Calculated properties

[rVV10] InS3Si (space group No. 12): electron effective mass = 0.52 m_e
[DFT-LDA] Ba2H2Se (space group No. 139): electron effective mass = 0.44 m_e
[GFN1-xTB (tight binding)] copper zinc chloride (Cu2ZnCl4) (space group No. 121): electron effective mass = 0.71 m_e
[v2-sregTM] TiSiO4 (space group F-43m): electron effective mass = 3.49 m_e
[r²SCAN+SOC] BrI2PZn3 (space group No. 6): electron effective mass = 0.23 m_e
[r2SCAN meta-GGA] ordered Sn0.125Si0.875C (space group No. 160): electron effective mass = 0.48 m_e
[rVV10] SSb3ScSe4Te (space group No. 6): electron effective mass = 0.42 m_e
[DFT (PBEsol)] Br3ClGeK2 (space group No. 71): electron effective mass = 0.15 m_e
[DFT (PBEsol)] BrHSTl2 (space group No. 11): electron effective mass = 0.28 m_e
[DFT (PBEsol)] Br5Cs2STa (space group No. 107) (remark: doubtful): electron effective mass = 1.18 m_e
[DFT (PBEsol)] Zr-Au-Al compound ZrAuAl (space group No. 216): electron effective mass = 0.29 m_e
[r2SCAN meta-GGA] Cs2K2OCl2 (space group I4/mmm): electron effective mass = 0.45 m_e
[DFT-LDA] ordered CdTe0.25Se0.75 (space group No. 215): electron effective mass = 0.04 m_e
[HSE06 hybrid DFT] Al4In2P3Sb3 (space group No. 156): electron effective mass = 0.13 m_e
[DFT (PBEsol)] potassium iridium selenide (KIrSe2) (space group No. 160): electron effective mass = 0.33 m_e
[DFT (PBEsol)] O4S3Sc4 (space group No. 38) (remark: doubtful): electron effective mass = 0.29 m_e
[SOGGA11] CaO6SeSi (space group No. 149): electron effective mass = 0.96 m_e
[r2SCAN meta-GGA] InAl3BP5 (space group R3m): electron effective mass = 0.19 m_e
[rVV10] Mo2SSe2Te (space group No. 6) (remark: doubtful): electron effective mass = 0.75 m_e
[LDA+U] AsLuO8TaY (space group No. 119): electron effective mass = 0.54 m_e
[optB86b-vdW] Mg2S2SeZn (space group No. 36): electron effective mass = 0.21 m_e
[BLYP] magnesium zinc tungsten nitride (MgZn2WN4) (space group No. 121): electron effective mass = 0.59 m_e
[r2SCAN meta-GGA] scandium copper tin sulfide (ScCuSnS3) (space group No. 36): electron effective mass = 0.75 m_e
[DFT-LDA] calcium indium tin oxide (CaIn2SnO6) (space group No. 146): electron effective mass = 0.24 m_e